{"formula": "HoPt2Si", "sg": "Pnma", "xc": "DFT-r2SCAN", "rigidity modulus [GPa]": 59.4, "elastic modulus (E) [GPa]": 159, "negative ratio of transverse to axial strain": 0.34, "density [g/cm3]": 14.1, "bulk modulus under hydrostatic loading [GPa]": 158, "universal anisotropy index (5G_V/GR + KV/KR − 6)": 0.59}
{"formula": "monoclinic Pu2Br8F", "sg": "C2/m", "xc": "r2SCAN+rVV10", "minimum Pu–F interatomic distance [angstrom]": 2.23, "minimum Pu–Br interatomic distance [angstrom]": 2.66}
{"formula": "hexagonal ZrIr3B4", "sg": "P63/m", "xc": "DFT-r2SCAN", "optical dielectric constant (real part, 633 nm)": 15, "optical dielectric constant (imaginary part, 633 nm)": 20}
{"formula": "monoclinic K3ErBi2Te6", "sg": "C2/m", "xc": "r2SCAN+rVV10", "atomic volume [Å^3/atom]": 35.7}